We ran r2SCAN+SOC on the neutral Cu vacancy (9-fold site) in AlCu₂Ag in P4mm, No. 99 (32-site supercell) and found that its density of states within about 0.4 eV of the Fermi level is 0.265 states/eV per atom.

We ran r²SCAN on PdRhY₂ in I4/mmm, No. 139 and found that its volume is 20.6 Å³/atom.